{"formula": "Nd2Ru5B4", "sg": "Fmmm, no. 69", "xc": "r²SCAN", "remark": "4f moments left out", "net magnetic moment μ [μB per atom]": 0.00}
{"formula": "PbSn(PO4)2", "sg": "P21/c, no. 14", "xc": "r2SCAN+rVV10", "mass density [g/cm3]": 5.50, "E_compound − E_competing phases [meV atom⁻¹]": -21, "energy of cohesion [eV per atom]": 5.27}
{"formula": "2H-tin disulfide", "sg": "P-3m1, no. 164", "xc": "vdW-DF-cx", "mass density [g/cm3]": 4.45, "E_compound − E_competing phases [meV atom⁻¹]": -48, "measured": "density = 4.5 g/cm³ (hexagonal)"}
{"formula": "KMg2RhSb3O11(OH)", "sg": "P-1", "xc": "r²SCAN", "mass density [g/cm3]": 5.09, "E_compound − E_competing phases [meV atom⁻¹]": 18, "energy of cohesion [eV per atom]": 4.50}
{"formula": "Zr4ON3", "sg": "R-3m", "xc": "r²SCAN", "net magnetic moment μ [μB per atom]": 0.00}
{"formula": "NiThO", "sg": "Cmcm", "xc": "GGA-PBEsol", "volume per atom [Å^3/atom]": 16.5}
{"formula": "Pt2RhSi(001) slab", "sg": "Cmcm, no. 63", "xc": "r²SCAN", "E_surf [J/m2]": 1.87}
{"formula": "YCr7Sn8TaAs7O48", "sg": "Cmm2, no. 35", "xc": "r2SCAN+U", "formation energy from the elements [eV per atom]": -1.97}
{"formula": "V8Si8As7Te", "sg": "P4mm, no. 99", "xc": "revTPSS", "net magnetic moment μ [μB per atom]": 0.00}
{"formula": "AgScTe2", "sg": "P-3m1, no. 164", "case": "neutral missing silver atom", "xc": "r2SCAN+rVV10", "change in total cell magnetization due to one vacancy [μ_B]": 0.00}
{"formula": "Ho2Ni2Cu(013) slab", "sg": "Immm, no. 71", "case": "without spin polarization", "xc": "r²SCAN", "E_surf [J/m2]": 1.39}
{"formula": "Sc2Be24C9N6", "sg": "P-31m, no. 162", "xc": "GW (G₀W₀@r2SCAN)", "computed band-gap energy [eV]": 2.23}
{"formula": "Lu2OsAl3", "sg": "R-3m", "case": "(10-11) surface", "xc": "r²SCAN", "E_surf [J/m2]": 1.64}
{"formula": "Th2Ir2Pt4Ga", "sg": "C2/m, no. 12", "xc": "r²SCAN", "mass density [g/cm3]": 16.89, "E_compound − E_competing phases [meV atom⁻¹]": 19, "Fermi-level density of states [per eV per atom]": 0.35}
{"formula": "GeSi5C6", "sg": "P31m, no. 157", "case": "boron incorporated on the carbon sublattice", "xc": "the study of a defect (r2SCAN+rVV10, against HSE06's band edges, with one trapped carrier's self-interaction removed)", "defect formation energy at mid-gap under the most favorable growth conditions [eV]": 1.50}
{"formula": "CaHf2GeO7", "sg": "Cmcm, no. 63", "xc": "HSEsol", "volume per atom [Å^3/atom]": 11.1}